First-principles data

compound & space group & method & calculated band gap [eV] \\
\hline
trigonal PbSe$_{2}$ & #164 & r2SCAN+rVV10 & 0.00 \\
monoclinic Ga$_{2}$Si$_{2}$O$_{7}$ & #15 & G0W0 with spin-orbit coupling & 7.25 \\
monoclinic Ga$_{2}$HgSe$_{3}$ & #11 & G0W0 with spin-orbit coupling & 2.53 \\
Ag2CdSiSe2S2 & C2 & HSE06 hybrid DFT & 1.72 \\